Crystal, Space group, System, Functional, net magnetization [μB per atom]
Er2SbSe, R-3m, -, BEEF-vdW, 1.24
CoGaMn, "I4mm, #107", -, HSE, 1.81
HfO6TaV, "P42nm, #102", -, WC, 0.22
Ti4CoAu8Al3, P4/mmm, at 8 GPa, r²SCAN, 0.36